| Compound | Symmetry | System | Theory | Remark | Result |
|---|---|---|---|---|---|
| gas-phase reaction Al(C2H5)2(CH3) → Al(C2H5)2 + CH3 | - | - | a collision-limit estimate on CCSD(T)//PBE0-D3(BJ) with Lindemann falloff | not checked against measurements | log10(k_max / s⁻¹) at 300 °C in 100 Pa N₂, with k_max an upper bound on the rate constant -13.6 |
| gas-phase reaction Ti(SiH3)Cl3 → Ti(SiH3)Cl2 + Cl | - | - | a collision-limit estimate on r2SCAN-D4//PBE0-D3(BJ) | not checked against measurements | upper-bound log10 k(p→∞) at 200 °C, with k in s⁻¹ -30.8; upper-bound log10 k(p→∞) at 300 °C, with k in s⁻¹ -22.3; upper-bound log10 k(p→∞) at 400 °C, with k in s⁻¹ -16.4 |
| an isolated pair of neutral S and In atoms | - | lowest electronic state found, relative to the separate atoms | scalar-relativistic PBE0 | not checked against measurements | energy relative to the separated atoms at R = 0.7 Å 508.9 eV; energy relative to the separated atoms at R = 0.8 Å 304.0 eV; energy relative to the separated atoms at R = 0.9 Å 185.9 eV; energy relative to the separated atoms at R = 1 Å 117.6 eV; energy relative to the separated atoms at R = 1.1 Å 76.32 eV; energy relative to the separated atoms at R = 1.2 Å 50.08 eV |
| H interstitial in an amorphous In-Zn mixed oxide (In:Zn = 5:1 by moles of metal) | - | realization no. 1 of the 174-atom cell, electron chemical potential at the CBM, atomic reference ½H₂ | HSE06 | a learned potential made the glass; not checked against measurements | site-minimum formation energy, charge +1 -1.51 eV; formation energy E_f at the most favorable site for charge -1, with the -1 state restricted to the hydride 0.91 eV |
| Pca2₁ Hf₀.₅Zr₀.₅O₂ with 3.12% Mg on cation sites, compensated by vacancies on 1.56% of O sites | - | uniform switching through the tetragonal structure, (111) film, ε_biax = -2%, one quasirandom Zr₁₆Hf₁₅MgO₆₃ cell | LDA | not checked against measurements; the tetragonal structure is distorted | ΔEsw (switching barrier) 37.6 meV per formula unit; energy of the switched state referenced to the as-built state, dopants staying on the same sites 13.2 meV per formula unit; ½ΔP on switching, c-axis component 54.8 μC cm⁻² |
| gaseous GaBr3(NCMe)⁻ | - | doublet, in loosely held pieces, anion of: (acetonitrile)tribromogallium | ωB97X-D3(BJ) | - | shortest Ga–Br interatomic distance 2.402 angstrom; distance between Ga and N 6.615 angstrom |
| Rh vacancy on Rh-terminated Pnma Rh2Si(100) | - | unreconstructed, termination with the lowest surface energy | r2SCAN | this method missed its lab check on pure metals' adatoms; a lower form of the defect may exist | diffusion barrier Em along [010] 0.43 eV; sum of formation and migration energies for diffusion along [010], stoichiometric composition at 300 °C 0.70 eV |
| crystalline ZnCl₂ | Pna21 | etch reaction ZnCl2(s) + CH3CN(g) → ZnCl2(CH3CN)(g) | r2SCAN+rVV10 | - | ΔE_overall per atom removed 0.93 eV |
| gaseous P(O)H2⁻ | - | singlet, anion of: dihydridooxophosphorus | ωB97X-D3(BJ) | - | distance between P and O 1.540 angstrom; P(center)–H(ligand) distance 1.472 angstrom; H–P–H angle 87 degrees; θ(H–P–O) 108 degrees |
| gaseous GeCl4(NH3) | - | name: amminetetrachlorogermanium | ωB97M-V without VV10//ωB97X-D3(BJ) | - | μ 5.58 D |
| the gas-phase oxidative addition MoCl4 + Si2H6 → Mo(SiH3)2Cl4 | - | - | ωB97X-D3(BJ) | - | Si···Si separation in the product (cleaved bond) 2.93 angstrom; Mayer bond order of the broken Si–Si bond in the product 0.10; r(Mo–Si) for the bond formed in the product 2.54 angstrom; Mayer's bond order for the new molybdenum-silicon bond in the reaction product 0.83; Hirshfeld charge at the Mo center of the product 0.52 e |
| Nb + Tc system (two neutral atoms in free space) | - | lowest-energy spin-unrestricted solution found | scalar-relativistic r2SCAN | - | ⟨S**2⟩ at r = 0.3 Å 2.01; ⟨S**2⟩ at r = 0.35 Å 0.00; ⟨S**2⟩ at r = 0.4 Å 1.73; ⟨S**2⟩ at r = 0.45 Å 2.00; ⟨S**2⟩ at r = 0.5 Å 2.02; ⟨S**2⟩ at r = 0.6 Å 2.01 |
| diamond cubic Si | Fd-3m | Al on Si's site next to interstitial Cr, charge +1, spin 2, about Cs symmetry, nucleus: Al with 4 Si at 2.36 to 2.55 Å and 1 Cr at 2.48 Å, part of the defect, 2.48 Å from the atom with the most spin | r2SCAN on HSE06 geometries | - | quadrupole coupling constant CQ(²⁷Al) -16.8 MHz; spin density integrated over the atom's Voronoi cell 0.006 electrons |
| 4-atom Ir cluster on β-Si₃N₄(101̄0) with 4.5 NH₂ and 4.5 NH per nm² | - | - | r2SCAN+rVV10 | this method missed its lab check; reactions weren't searched for, so a lower one may exist | energy difference E(surface bonds broken) − E(lowest intact form) -0.12 eV |
| TaAs | I41md | free-standing 1.12 nm thick (112) film, 10 atomic layers, unlike faces with the top one Ta-terminated, 300 K, current along [1-10], by projection on atomic spheres | r2SCAN | magnetic here, unlike the bulk, perhaps spuriously; functionals differ widely on its moments; very sensitive to the Fermi level | relative contribution of atomic layer 7 from the top (tantalum) to the ballistic conductance 12.3 %; relative contribution of atomic layer 8 from the top (arsenic) to the ballistic conductance 2.1 %; relative contribution of atomic layer 9 from the top (tantalum) to the ballistic conductance 23.4 %; relative contribution of atomic layer 10 from the top (arsenic) to the ballistic conductance 2.0 % |
| gas-phase dissociative ionization e⁻ + Ti(MeCp)Cl3 → Ti(MeCp)Cl2⁺ + Cl + 2 e⁻ | - | - | B2GP-PLYP-D3(BJ)//ωB97X-D3(BJ) | not checked against measurements | Eth (thermochemical, 0 K) 11.22 eV |